Computed values

Be2Mg2ZnO5 in Imm2 was studied in LAK (remark: doubtful: it includes the strain energy of another functional's geometry), where its enthalpy of mixing ΔH_mix from the Imm2 end members Be2Zn3O5 and Be2Mg3O5 equals -5.102 meV per atom.